Simulation summary

With r2SCAN, we obtain for Sn₅SrBa₄O₁₅ [P4/mmm] a 2p orbital population per O atom (occupied states) of 5.2 and an O 2p-band center vs. VBM (occupied states) of -1.79 eV.

Calculations on Bi₂RhLa [C2/c] with r²SCAN+rVV10 yield a 6s orbital population per Bi atom (occupied states) of 1.7, a band center ε_6s − E_F of occupied Bi states of -11.15 eV, a 6p orbital population per Bi atom (occupied states) of 3.2 and a band center ε_6p − E_F of occupied Bi states of -2.98 eV.

With r2SCAN, we obtain for Pd₆Mg₂BAs [P-1] a 4p orbital population per As atom (occupied states) of 3.8 and a band center ε_4p − E_F of occupied As states of -4.52 eV.

With r2SCAN, we obtain for NiCo [C2/m] a 3d orbital population per Co atom (occupied states) of 7.7, a band center ε_3d − E_F of occupied Co states of -2.97 eV, a 3d orbital population per Ni atom (occupied states) of 8.8 and a band center ε_3d − E_F of occupied Ni states of -2.53 eV.

Calculations on CoMgGe [P4/nmm] with r2SCAN yield a 3d orbital population per Co atom (occupied states) of 8.1, a band center ε_3d − E_F of occupied Co states of -1.95 eV, a 4s orbital population per Ge atom (occupied states) of 1.6, a band center ε_4s − E_F of occupied Ge states of -9.36 eV, a 4p orbital population per Ge atom (occupied states) of 3.6 and a band center ε_4p − E_F of occupied Ge states of -3.60 eV.

With r2SCAN, we obtain for Pt₃Pd₁₂Mn [P4/mmm] a 3d orbital population per Mn atom (occupied states) of 5.4, a band center ε_3d − E_F of occupied Mn states of -2.79 eV, a 4d orbital population per Pd atom (occupied states) of 9.3, a band center ε_4d − E_F of occupied Pd states of -2.67 eV, a 5d orbital population per Pt atom (occupied states) of 9.0 and a band center ε_5d − E_F of occupied Pt states of -2.93 eV.

With r2SCAN, we obtain for Bi2Ta6O19 [P63/mcm] a 6s orbital population per Bi atom (occupied states) of 1.5, a band center ε_6s − E_F of occupied Bi states of -8.74 eV, a 6p orbital population per Bi atom (occupied states) of 1.1, a band center ε_6p − E_F of occupied Bi states of -4.81 eV, a 5d orbital population per Ta atom (occupied states) of 2.3 and a band center ε_5d − E_F of occupied Ta states of -4.74 eV.

With r2SCAN, we obtain for Sc4Cu2AuAl [R-3m] a 3d orbital population per Sc atom (occupied states) of 1.9, a band center ε_3d − E_F of occupied Sc states of -1.93 eV, a 3d orbital population per Cu atom (occupied states) of 9.7, a band center ε_3d − E_F of occupied Cu states of -3.18 eV, a 5d orbital population per Au atom (occupied states) of 9.5 and a band center ε_5d − E_F of occupied Au states of -5.53 eV.

Calculations on AlPtTeO₆ [P4₂nm] with r2SCAN yield a 5p orbital population per Te atom (occupied states) of 1.5, a band center ε_5p − E_F of occupied Te states of -8.08 eV, a 2p orbital population per O atom (occupied states) of 4.9 and a band center ε_2p − E_F of occupied O states of -5.59 eV.

Calculations on Ga₁₀PtY₂ [I4/mmm] with r2SCAN yield a 4p orbital population per Ga atom (occupied states) of 2.2 and a band center ε_4p − E_F of occupied Ga states of -4.16 eV.

Calculations on NaHfO(AsO4) [C2/c] with r2SCAN yield a 2p orbital population per O atom (occupied states) of 5.0 and an O 2p-band center vs. VBM (occupied states) of -2.60 eV.

With r2SCAN, we obtain for Li₃CmBi₂ [P-3m1] a Cm 6d orbital occupancy per atom of 2.0, a Cm 5f orbital occupancy per atom of 7.1, an occupied Cm 5f band center relative to the Fermi level of -4.45 eV, a 6s orbital population per Bi atom (occupied states) of 1.6, a band center ε_6s − E_F of occupied Bi states of -11.03 eV and a 6p orbital population per Bi atom (occupied states) of 4.3.